1. F12 Hg1 Na6 (R-3, #148): r2SCAN Hg quadrupolar coupling constant C_Q (absolute value) 82.9 MHz, maximum mercury nuclear quadrupole resonance (NQR) frequency 41.5 MHz
2. Au4 Ga4 Rb1 (I4/m, #87): r2SCAN Au quadrupolar coupling constant C_Q (absolute value) 451 MHz, maximum gold nuclear quadrupole resonance (NQR) frequency 226 MHz
3. Sc3CuAu2 (P4/mmm): r2SCAN Au quadrupolar coupling constant C_Q (absolute value) 62.5 MHz, maximum gold nuclear quadrupole resonance (NQR) frequency 31.3 MHz
4. K4NaAuP2 (P63/mmc): r2SCAN+rVV10 Au quadrupolar coupling constant C_Q (absolute value) 805 MHz, maximum gold nuclear quadrupole resonance (NQR) frequency 402 MHz
5. F6 Hg1 Tl1 Y1 (P312, #149): r2SCAN Hg quadrupolar coupling constant C_Q (absolute value) 93.2 MHz, maximum mercury nuclear quadrupole resonance (NQR) frequency 46.6 MHz
6. BiIrBr6 (C2): r2SCAN+rVV10 Ir quadrupolar coupling constant C_Q (absolute value) 42.8 MHz, maximum iridium nuclear quadrupole resonance (NQR) frequency 24.6 MHz
7. Ag2 Cl8 Ir1 Pb1 (P2/m, #10): r2SCAN+rVV10 Ir quadrupolar coupling constant C_Q (absolute value) 78.0 MHz, maximum iridium nuclear quadrupole resonance (NQR) frequency 39.2 MHz
8. Ir2 Ni5 V2 (P-1, #2): r2SCAN Ir quadrupolar coupling constant C_Q (absolute value) 153 MHz, maximum iridium nuclear quadrupole resonance (NQR) frequency 88.4 MHz
9. NiAs2O (C2/m): r2SCAN O quadrupolar coupling constant C_Q (absolute value) 4.54 MHz, maximum oxygen nuclear quadrupole resonance (NQR) frequency 1.26 MHz
10. La2CuAu (Pmc21): r2SCAN Au quadrupolar coupling constant C_Q (absolute value) 334 MHz, maximum gold nuclear quadrupole resonance (NQR) frequency 173 MHz
11. Cl8 Co2 Hg1 K1 (P-1, #2): r2SCAN+U+rVV10 Hg quadrupolar coupling constant C_Q (absolute value) 80.1 MHz, maximum mercury nuclear quadrupole resonance (NQR) frequency 42.3 MHz
12. Au2 Ni1 Sb6 (P-31m, #162): r2SCAN+rVV10 Au quadrupolar coupling constant C_Q (absolute value) 51.5 MHz, maximum gold nuclear quadrupole resonance (NQR) frequency 25.8 MHz
13. Au1 Bi3 Ni1 (C2/m, #12): r2SCAN Au quadrupolar coupling constant C_Q (absolute value) 157 MHz, maximum gold nuclear quadrupole resonance (NQR) frequency 80.6 MHz
14. LaAuGe3 (I4mm): r2SCAN Au quadrupolar coupling constant C_Q (absolute value) 102 MHz, maximum gold nuclear quadrupole resonance (NQR) frequency 51.1 MHz
15. Rb2LiHgBr5 (Cmc21): r2SCAN+rVV10 Hg quadrupolar coupling constant C_Q (absolute value) 183 MHz, maximum mercury nuclear quadrupole resonance (NQR) frequency 94.7 MHz
16. KHgIBr2 (P21/m): r2SCAN+rVV10 Hg quadrupolar coupling constant C_Q (absolute value) 247 MHz, maximum mercury nuclear quadrupole resonance (NQR) frequency 138 MHz